At the r2SCAN+SOC level, a neutral Sn interstitial in ordered Sn0.5Ge0.25Si0.25 (No. 6) (supercell of 24 atoms) shows a DOS within ~0.4 eV of E_F of 0.161 states/eV per atom.
According to HSE06, Al substituting for Mg in MgV2O4 (No. 141) (1 in every 4 substituted) (remark: not the ground state) has a DOS within ~0.4 eV of E_F of 0.069 states/eV per atom, a spin polarization near the Fermi level of 99.90 %, a net spin magnetic moment per cell of 17 Bohr magnetons and a largest atomic spin magnetic moment of 1.812 Bohr magnetons.
At the HSE06 level, a neutral Ba vacancy (site 1 of 2) in LiBa3Ta2O9 (P-3m1) (30-atom cell) shows a DOS within ~0.4 eV of E_F of 0.581 states/eV per atom.
According to r²SCAN, BaBiSb (C2/c) has a DOS within ~0.4 eV of E_F of 0.470 states/eV per atom.
According to LDA, Cl substituting for Se (next to 3 Pd) in PtPd2Te4Se2 (No. 8) (1 in every 6 substituted) (remark: doubtful: the average over energy may be far from the value at the Fermi level itself, and can even change the other way) has a DOS within ~0.4 eV of E_F of 0.418 states/eV per atom.
According to PBEsol, the neutral C interstitial in W2Si (No. 140) (supercell of 24 atoms) has a DOS within ~0.4 eV of E_F of 0.531 states/eV per atom.
At the HSE12 level, the neutral B interstitial in ScPt6Al (No. 123) (supercell of 32 atoms) shows a DOS within ~0.4 eV of E_F of 0.351 states/eV per atom.
According to HSEsol, Se substituting for Te in A15 Nb3Te (25% Se doping) has a DOS within ~0.4 eV of E_F of 0.441 states/eV per atom.
According to HSE06, In substituting for Mg in MgAg4Al2 (R-3m) (1 in 4) has a DOS within ~0.4 eV of E_F of 0.261 states/eV per atom.
At the PBEsol level, Cr substituting for Fe (next to 9 Fe and 3 Ni) in FeCo2Ni (P3m1) (16.7% Cr) (remark: doubtful) shows a DOS within ~0.4 eV of E_F of 1.169 states/eV per atom, a spin polarization near the Fermi level of -31.33 %, a net spin magnetic moment per cell of 27.3 Bohr magnetons and a largest atomic spin magnetic moment of 2.255 Bohr magnetons.
According to r²SCAN, Ti substituting for W in HfNb3WC5 (No. 160) (1 in every 4 substituted) has a DOS within ~0.4 eV of E_F of 0.295 states/eV per atom.
At the WC level, a neutral Mg-site vacancy (site 1 of 2) in Mg2Au (No. 62) (supercell of 24 atoms) shows a DOS within ~0.4 eV of E_F of 0.334 states/eV per atom.
At the HSE03 level, a neutral Co-site vacancy (site 2 of 5) in Co5NiAg2 (No. 8) (supercell of 24 atoms) shows a DOS within ~0.4 eV of E_F of 0.318 states/eV per atom, a spin polarization near the Fermi level of -31.14 %, a net spin magnetic moment per cell of 30.54 Bohr magnetons and a largest atomic spin magnetic moment of 2.201 Bohr magnetons.
At the LDA level, a neutral Ir-site vacancy (next to 10 Ir and 2 Zn) in Ir7Zn (No. 225) (supercell of 32 atoms) shows a DOS within ~0.4 eV of E_F of 0.853 states/eV per atom.
At the SG4 level, Ag substituting for Zn (6-fold site) in Hf3Zn3N (No. 227) (1 in every 12 substituted) shows a DOS within ~0.4 eV of E_F of 0.591 states/eV per atom.
According to PBEsol, GaAl2B2P2N3 (No. 8) has a DOS within ~0.4 eV of E_F of 0.102 states/eV per atom.